Simulation summary

| Crystal | Space group | Case | Theory | Computed min. direct gap [eV] |
|---|---|---|---|---|
| Rb4GaVF12 | P-3m1, #164 | uniaxial [0001] strain of -3% | PBE | 1.071 |